First-principles data

Formula, Space group, Case, Theory, Remark, Result
rhombohedral K2Mg3Ga3, "R3m, no. 160", -, PW91, -, ΔEf 0.09 eV atom⁻¹
Nb2Ru3Co3, P-4m2, -, r2SCAN meta-GGA, doubtful: it includes the strain energy of another functional's geometry, ΔEf -0.02 eV atom⁻¹
Ga2AlN3, P3m1, -1.5% uniaxial strain along [11-20], DFT-LDA, -, directionally averaged hole effective mass (harmonic mean) 0.505 m_e; total energy per atom referenced to zero strain 2.434 meV atom⁻¹; stress along the uniaxial loading direction (positive for tension) -4.716 GPa
Cu6SbAsS8, Pm, -2.4% biaxial strain in the (100) plane, DFT (PBE), -, first-shell Cu bond distance (max.) 2.303 Å; strain along the (100) plane normal 1.537 %